When Pb₂HfRuO₆(100) surface [I4/m, tetragonal] (thickness t = 8.5 Å) is calculated with DFT (PBEsol), the electron work function is 4.7 eV.
When MgYPdAg(110) surface [F4̄3m, cubic] (thickness t = 16.8 Å) is calculated with DFT (PBEsol), the electron work function is 3.4 eV.
When BaTeSe(100) surface [Imm2, orthorhombic] (thickness t = 8.7 Å) is calculated with hybrid DFT (HSE06) (remark: doubtful), the electron work function is 4.7 eV.
We ran vdW-DF-cx on ZrTiC(110) surface [C2/m, monoclinic] (thickness t = 12.2 Å) and found that its electron work function is 2.5 eV.
When the (001) surface of La3GeS2 [Immm] (18.8 Å film) is calculated with DFT (LDA), the electron work function is 2.6 eV.
When IrCo(0001) surface [R3̄m, rhombohedral] (thickness t = 8.3 Å) is calculated with DFT (LDA), the electron work function is 5.7 eV.
When PtNi₂Cu₃(112̄0) surface [P6̄m2, hexagonal] (thickness t = 6.4 Å) is calculated with HISS (remark: doubtful), the electron work function is 4.5 eV.
When RhPt₂Ga₂(0001) surface [P3̄m1, trigonal] (thickness t = 10.4 Å) is calculated with HSE12 (remark: doubtful), the electron work function is 4.9 eV.